Calculated properties

Within DFT-PBEsol, PbSeSn₄Te₄ (space group I4/mmm) is found to have a bulk modulus of 48 GPa.
Within PET-MAD-S 1.6+D3(BJ) (machine-learned potential), InGaSb2 (space group P3m1) is found to have a bulk modulus of 46 GPa.
MnIrB4 (space group Pmm2) was studied in DFT-PBE, where its bulk modulus equals 286 GPa.
Within MACE-MPA-0 (machine-learned potential), Al4PAs3 (space group Pm) is found to have a bulk modulus of 86 GPa.
Within PET-OMat-S (machine-learned potential), Cu₂SSnTe₃Zn (space group P1) is found to have a bulk modulus of 50 GPa.
Within PBE+D3(BJ), Bi₂Cl₂IP (space group Pmn2₁) is found to have a bulk modulus of 20 GPa.
Within PET-MAD-S 1.6 (machine-learned potential), Se₄SnZr (space group Imma) is found to have a bulk modulus of 37 GPa.
Within PET-OMAD-S (machine-learned potential), Ca₃Pb₁₂Sr (space group Im-3m) is found to have a bulk modulus of 39 GPa.
HfN₄Zr₃ (space group Pm-3m) was studied in SevenNet-0 (machine-learned potential), where its bulk modulus equals 267 GPa.
InN₂Sc (space group P4/mmm) was studied in DFT-r2SCAN, where its bulk modulus equals 198 GPa.
Within PET-MAD-S 1.6 (machine-learned potential), CN₂NbTa₂ (space group Amm2) is found to have a bulk modulus of 271 GPa.
Within DFT-PBEsol, Ba₂O₆SnZr (space group P4/mmm) is found to have a bulk modulus of 159 GPa.
Within SevenNet-l3i5 (machine-learned potential), Sn5Si7 (space group Cm) is found to have a bulk modulus of 56 GPa.
Within SevenNet-l3i5 (machine-learned potential), Li4MnVCo2P4 (space group I-42m) is found to have a bulk modulus of 74 GPa.
Within DFT-PBEsol, SSn₃Te₂ (space group P-3m1) is found to have a bulk modulus of 51 GPa.
Pb4S3Se (space group Pmmm) was studied in DFT-PBEsol, where its bulk modulus equals 58 GPa.
Al₃NiPd (space group P3m1) was studied in PET-OMat-S (machine-learned potential), where its bulk modulus equals 127 GPa.
Within PET-MAD-S 1.6 (machine-learned potential), GeSi₃ (space group Fmm2) is found to have a bulk modulus of 77 GPa.
Within MACE-MPA-0 (machine-learned potential), CdS₅Zn₄ (space group R3m) is found to have a bulk modulus of 65 GPa.
Ga₂SSe (space group P-6m2) was studied in MACE-MPA-0+D3(BJ) (machine-learned potential), where its bulk modulus equals 38 GPa.
Within PET-OMAD-S (machine-learned potential), MgZn3Si4N8 (space group P1) is found to have a bulk modulus of 193 GPa.
Within DFT-PBEsol, CoFeNiPt (space group Pmmm) is found to have a bulk modulus of 231 GPa.
Within EAM (force field), Co₆FePt (space group Fm-3m) is found to have a bulk modulus of 177 GPa.
Na10In2Se3S5 (space group P1) was studied in MACE-MPA-0 (machine-learned potential), where its bulk modulus equals 23 GPa.